DFT results

wurtzite-stannite Cu$_{2}$MgSiSe$_{4}$
functional: DFT-HSE06
calculated lowest direct bandgap: 2.11 eV
calculated band gap with SOC: 2.08 eV